According to GGA-PBEsol, ZrMo5 (P4/mmm) has a bulk modulus B0 of 231 GPa.
At the r²SCAN level, intermetallic Nb₄Ni (C2/m) shows a volumetric mass density of 8.652 g/cm³, a nearest-neighbor distance averaged over all atoms of 2.691 Å, a cell parameter a of 13.26 Å, a unit-cell parameter b of 4.628 Å, a c-axis length of 2.716 Å and a conventional-cell β of 97.50 degrees.
At the GGA-PBEsol level, YNiSiN (P4/nmm) shows a bulk modulus B0 of 164 GPa.
At the r²SCAN level, ordered Sn₀.₅Si₀.₅O₂ (Cmmm) (ε_[001] = -1%, uniaxial) shows a lowest Γ-point phonon frequency excluding acoustic modes (imaginary reported as negative) of 145.8 cm-1, an average lattice thermal conductivity at 300 K of 36.63 W/mK and an orientation-averaged phonon thermal conductivity at 300 K for isotopically pure material of 38.26 W/mK.